r2SCAN+rVV10 predicts that the reaction MoO2Cl2 → MoOCl2* + O* at a full inhibitor layer of acetylacetone (enol) (bound by Hacac → C5H7O2* + ½ H2; 2.7 per nm²) on Co (0001), bare (supercell area of 1.47 nm²) (remark: not checked against measurements; the inhibitors move aside, over an unknown barrier) has a reaction energy to the adsorbed products, relative to the separated reactants of -1.25 eV. rev-vdW-DF2 on r2SCAN+rVV10 geometries predicts that the reaction Hf-O + HCl → Hf-Cl + H-O of one molecule with one Hf-O bond in glassy HfO₂ (for cleavage of one 2.21 Å bond selected for a low transition-state energy, where the attacked Hf has 7 O neighbors and the departing O has 3 Hf neighbors, with angles of 93° and 122° to the bond at that O) (remark: the same calculation in r2SCAN+rVV10 missed its lab check on reaction energies; a learned potential made the glass; other bonds change too; the search is unsure in glasses with a metal; the molecule falls apart with no barrier; the attacked bond doesn't fully break; includes a lasting rearrangement of the glass) has an energy change on reaction, starting from the free gas and the gas-free glass (negative when favoured) of 0.81 eV. optB88-vdW//rev-vdW-DF2 gives the reaction AlH3Cl* → AlH2Cl* + H* on Al-terminated γ-TiAl(110) (remark: this method puts whole depositions too far uphill; a bond is so stretched that an adsorbate may be little more than its pieces) a ΔE of reaction with adsorbates at infinite separation of -0.25 eV. HSE06-D3(BJ)//r2SCAN+rVV10 with a ωB97M-V cluster correction gives the etch step (*Si)Si(OH)3 + H2O(g) + NH3(g) → *SiH + NH3(g) + Si(OH)4(g) (H2O breaking the last Si-Si back bond, with NH3 as the proton's relay; once the site has reacted with 2 H2O) on H-terminated Si(111) (one H per surface Si atom) (in-plane cell area of 1.15 nm²) (remark: not checked against measurements; may include the relief of strain in an etched pit) an overall reaction energy (isolated reactants to isolated products) of -1.45 eV, a reaction energy ΔEr (free reactants to adsorbed products, desorption excluded) of -2.07 eV and a ΔE for desorbing both volatile reaction products of 0.62 eV. rev-vdW-DF2 gives the elementary step Al(CH₃)₂F* → Al(CH₃)F* + CH₃* on IrAl(110) with mixed Al/Ir termination (remark: this method puts whole depositions too far uphill) a ΔE of reaction with adsorbates at infinite separation of -0.20 eV. r2SCAN+rVV10//rev-vdW-DF2 gives the reaction NH3* → NH2* + H* on Ru(0001) precovered with 1.9 acac per nm² (1.59 nm² cell, acac: acetylacetonate) (remark: not checked against measurements) a ΔE of reaction with adsorbates at infinite separation of 0.28 eV. r2SCAN+rVV10//rev-vdW-DF2 predicts that the reaction CH3CHCH3* → CH3CCH3* + H* on Ni/Si-terminated NiSi(111) (remark: not checked against measurements) has a ΔE of reaction with adsorbates at infinite separation of 0.29 eV. rev-vdW-DF2//r2SCAN+rVV10 predicts that the reaction Ru(EtCp)2 → Ru(EtCp)* + EtCp* (Ru(EtCp)2 = bis(ethylcyclopentadienyl)ruthenium) at a full inhibitor layer of bis(dimethylamino)dimethylsilane (bound by SiMe2(NMe2)2 → SiC6H17N2* + ½ H2; 2.0 per nm²) on bare Mo(110) (1.54 nm² cell) (remark: not checked against measurements; the inhibitors move aside, over an unknown barrier) has a reaction energy to the adsorbed products, relative to the separated reactants of -0.12 eV. HSE06-D3(BJ)//r2SCAN+rVV10 gives the reaction O-H* + SiMe2(C2H4CF3)(NMe2) → O-SiMe2(C2H4CF3)* + HNMe2 (SiMe2(C2H4CF3)(NMe2) = (dimethylamino)dimethyl(3,3,3-trifluoropropyl)silane) on amorphous Al₂O₃ with 7.2×10¹⁴ OH/cm² (supercell area of 1.11 nm²) (remark: not checked against measurements; one patch of a glass that a learned potential made; the slab has a lower form) an overall reaction energy, separated reactants to separated products of -1.23 eV. r2SCAN+rVV10 predicts that the reaction Al-O + H2O → Al-OH + H-O of one molecule with one Al-O bond in glassy Zr₂Al₂O₇ (single reaction site chosen for low E_product, 1.79 Å bond, first shell of attacked Al: 4 O, of leaving O: 2 Al and 1 Zr, θ at O = 112° and 135° relative to the bond) (remark: this method missed its lab check on reaction energies; a learned potential made the glass; other bonds change too; the search is unsure in glasses with a metal; the molecule falls apart with no barrier; the attacked bond doesn't fully break) has an energy change on reaction, starting from the free gas and the gas-free glass (negative when favoured) of -0.86 eV. PBE0-D3(BJ) on r2SCAN+rVV10 geometries gives the reaction Si-CH3 + H2S → Si-SH + CH4 of one molecule with one Si-CH3 bond in organosilica glass (SiCOH) with Si:CH3 = 3:2 (model composition Si₂₇C₁₈O₄₅H₅₄) (3-bond average, typical sites) (remark: the same calculation in r2SCAN+rVV10 missed its lab check on reaction energies; the glass is a bond-switching model) a ΔEr (free gas + empty glass → reacted glass + free gaseous byproduct, < 0 if favorable) of -0.67 eV. optB88-vdW//rev-vdW-DF2 gives the elementary step SiHCH₃* → CH₃* + SiH* on CoSi(100) with mixed Co/Si termination (remark: not checked against measurements) a ΔE of reaction with adsorbates at infinite separation of 0.53 eV. optB88-vdW//rev-vdW-DF2 gives the elementary step CHCCH* → CHCC* + H* at the Co/Si-terminated (110) surface of CoSi₂ (remark: not checked against measurements) a ΔE of reaction with adsorbates at infinite separation of 0.15 eV. optB88-vdW//rev-vdW-DF2 predicts that C–H bond cleavage in chemisorbed CH, leaving C and H adatoms on Cu(111) (remark: not checked against measurements) has a ΔE of reaction with adsorbates at infinite separation of 1.30 eV. RPBE//r2SCAN+rVV10 predicts that the reaction Ru(tmm)(CO)3 → Ru(CO)3* + tmm* (Ru(tmm)(CO)3 = tricarbonyl(trimethylenemethane)ruthenium) on W (110), bare (supercell area of 1.13 nm²) (remark: not checked against measurements) has an adsorbed-product state energy with respect to the isolated reactants (with annealing of the surface) of -2.88 eV. r2SCAN+rVV10//rev-vdW-DF2 predicts that dissociation of adsorbed MoO(OH)Cl₂ into MoO₂Cl₂* and H* on Si-terminated t-MoSi₂(112) (tetragonal) (remark: this method puts whole depositions too far uphill) has a ΔE of reaction with adsorbates at infinite separation of -0.04 eV. optB88-vdW//rev-vdW-DF2 predicts that the reaction Ta(N(CH3)2)(NH2)* → Ta(HN(CH3)2)(NH)* on N-terminated ε-TaN(10-11) (remark: this method puts whole depositions too far uphill) has a ΔE of reaction with adsorbates at infinite separation of 0.30 eV. rev-vdW-DF2 on r2SCAN+rVV10 geometries gives the reaction Si-N + H2O → Si-OH + H-N of one molecule with one Si-N bond in glassy Si₂N₂O (for one 1.87 Å Si–N linkage singled out for a low-lying reaction product, its attacked Si joined to 1 O and 3 N and its outgoing N bridging 3 Si at 89° and 153° to the linkage) (remark: the same calculation in r2SCAN+rVV10 missed its lab check on reaction energies; a learned potential made the glass) an energy change on reaction, starting from the free gas and the gas-free glass (negative when favoured) of -1.60 eV. rev-vdW-DF2 predicts that the RhH(PF₃)₂* + H* → Rh(PF₃)₂* + H₂* step on the (111) surface of Rh (remark: this method puts whole depositions too far uphill; a bond is so stretched that an adsorbate may be little more than its pieces; a ligand is bound by another atom than usual) has a ΔE of reaction with adsorbates at infinite separation of 0.63 eV. optB88-vdW//rev-vdW-DF2 predicts that the reaction SiH2OC(CH3)(CHC(CH3)(O))* → acac* + SiH2* on Si-terminated IrSi(011) (axes b < a < c) (acac: acetylacetonate) (remark: not checked against measurements) has a ΔE of reaction with adsorbates at infinite separation of 0.67 eV. ωB97M-V//r2SCAN+rVV10 gives the etch step (*Ge)(*Si)SiF2 + F2(g) → (*Si)SiF3 + *GeF (F2 breaking the Si-Ge back bond; once the site has reacted with 1 F2) on Si₀.₅Ge₀.₅(100) 2×1 with a single F bonded to each dimer atom (site where one silicon atom initially binds F, F, Si and Ge at 1.59, 1.59, 2.34 and 2.38 Å respectively, in-plane cell area 1.22 nm²) (remark: not checked against measurements; one random arrangement of the alloy) an energy of the product relative to the separated reactants of -7.17 eV and an E_rxn at the lowest-energy site found, separated reactants → product of -7.27 eV. optB88-vdW//rev-vdW-DF2 gives the elementary step SiF₄* + * → SiF₃* + F* on NiSi₂(111) with Si termination (remark: not checked against measurements) a ΔE of reaction with adsorbates at infinite separation of -0.59 eV. r2SCAN+rVV10//rev-vdW-DF2 gives the elementary step CHCHCHCH* + * → CHCHCHC* + H* on C54-TiSi₂(111) with Si termination (remark: not checked against measurements; the surface itself rearranges) a ΔE of reaction with adsorbates at infinite separation of 0.14 eV. optB88-vdW//r2SCAN+rVV10 predicts that the reaction [C2H3O2]* + Hf(NO3)4 → NO3* + [C2H3O2]Hf(NO3)3 at a full inhibitor layer of acetic acid (bound by AcOH + OH* → C2H3O2* + H2O; 3.4 per nm²) on amorphous SiO₂ with 4.1×10¹⁴ OH/cm² (supercell area of 1.45 nm²) (remark: not checked against measurements; one patch of a glass that a learned potential made; the slab has a lower form) has a reaction energy to the adsorbed products, relative to the separated reactants of -1.06 eV and an overall reaction energy, separated reactants to separated products of 0.34 eV.